First-principles data

Calculations on a (0 1 0)-oriented surface of Ba3Sc2Bi4 (space group No. 12) (thickness t = 9.9 Å) with HSE yield an ionization energy of 3.78 eV.